Calculated properties

## SbInSe2Te, sheet, +0.5% biaxial strain in its plane
HSE06@PBE results
remark: doubtful
EA: 4.8 eV

## PtZrTiS6, free-standing 2D crystal
DFT-PBE results
EA: 5.2 eV

## In3GaTe4, sheet
DFT-PBE results
EA: 4.1 eV

## WMoTe4, sheet, +0.8% biaxial strain in its plane
DFT-PBE results
remark: doubtful: the k-points may have missed a band edge, or a crossing of bands
EA: 3.8 eV

## molybdenum(IV) telluride, free-standing 2D crystal
DFT-PBEsol results
EA: 3.7 eV

## W4S3O5, sheet
DFT-PBEsol results
remark: doubtful
EA: 3.8 eV

## ordered InTe0.5Se0.5, free-standing 2D crystal
DFT-PBEsol results
remark: doubtful
EA: 4.4 eV

## ordered WSe1.5Te0.5, free-standing 2D crystal, +3.2% equibiaxial in-plane strain
RPBE results
remark: doubtful
EA: 3.7 eV

## Sb2Te3, sheet, +2% uniaxial strain in its plane, at right angles to a shortest lattice vector
DFT-PBE results
EA: 3.9 eV

## ordered SnPtS2Te1.5Se0.5, free-standing 2D crystal
revPBE results
remark: doubtful: the k-points may have missed a band edge, or a crossing of bands
EA: 4.5 eV

## Sb4Se3Te3, sheet, +4.5% biaxial strain in its plane
DFT-r2SCAN results
remark: doubtful
EA: 4.7 eV

## ScBiSb2Se2Te4, free-standing 2D crystal
DFT (LDA) results
remark: doubtful
EA: 4.9 eV